When Ni2Sc3Zn3 (space group Cmcm) is calculated with DFT (r2SCAN), the D_calc is 5.66 g/cm³, the energy relative to competing phases is 69 meV per atom, the E_coh per atom is 3.62 eV per atom and the total DOS at the Fermi energy is 0.66 per eV per atom.

When Te2Zr3 (space group I4/mmm) is calculated with DFT (r2SCAN), the D_calc is 6.61 g/cm³, the energy relative to competing phases is 30 meV per atom, the E_coh per atom is 5.16 eV per atom and the total DOS at the Fermi energy is 0.37 per eV per atom.

We ran DFT (r2SCAN) on a (0001)-oriented surface of eitelite C2MgNa2O6 and found that its γ_surf is 0.34 J m⁻².

We ran r²SCAN+rVV10 on the (101) surface of CBr3F (space group Pnma) and found that its γ_surf is 0.11 J m⁻².

We ran Boltzmann equation in r²SCAN+rVV10, with Hg's mass set to 24.3 on ordered Mg0.5Hg0.5Te (space group I-42d) (temperature: 300, mass of: Hg, mass: 24.3) and found that its share of κ_lat due to interband phonon tunnelling at 300 K (r2SCAN, Boltzmann equation, mass substitution on one element) is 7.54 %, its r2SCAN BTE 4ph share of heat-carrying phonon scattering at T = 300 K with mass substitution on one element is 34.9 %, its phonon mean free path at 50% cumulative lattice thermal conductivity at 300 K (BTE, r2SCAN, one element's mass changed) is 42.9 nm, its κL along a at 300 K (BTE, r2SCAN, one element's mass modified) is 1.93 W/mK, its b-axis lattice thermal conductivity at 300 K (BTE, r2SCAN) with the atomic mass of one element changed is 1.93 W/mK and its lattice thermal conductivity along the c axis at 300 K (BTE, r2SCAN, one element's mass modified) is 1.73 W/mK.

We ran r²SCAN+rVV10 on lead selenohypodiphosphate (space group P21/c) and found that its E_form is -0.41 eV per atom.

When CaNb4O12V (space group P1) is calculated with r²SCAN+U, the phonon mean free path at 50% cumulative lattice thermal conductivity at 300 K (BTE, r2SCAN+U) is 29.2 nm and the relative weight of four-phonon processes in the scattering of heat-conducting phonons at 300 K (r2SCAN+U Boltzmann transport) is 7.4 %.

When Cd2MgTb3 (space group Cmmm) is calculated with DFT (r2SCAN), the E_form is -0.30 eV per atom.

When In2Na3Sn (space group I41/amd) is calculated with DFT (r2SCAN), the net magnetic moment μ is 0.00 μB/atom.

When La6ZnSi2 (space group Immm) is calculated with DFT (r2SCAN), the computed energy band gap is 0.00 eV.

We ran r²SCAN+U on CuFeO3 (space group R-3) and found that its site magnetic moment (max.) is 3.82 Bohr magnetons, its volume magnetization μ0M is 0.72 T and its ferromagnetic stabilization energy relative to the lowest competing magnetic order is -259 meV per magnetic atom.

We ran G0W0 with the Wannier-Mott model (from r²SCAN) on NaInGeSe4 (space group I-4) (remark: with the binding by the Wannier-Mott model) and found that its computed optical bandgap at the G0W0/BSE level is 3.04 eV and its lowest direct excitonic transition energy from G₀W₀ and the Bethe–Salpeter equation is 3.04 eV.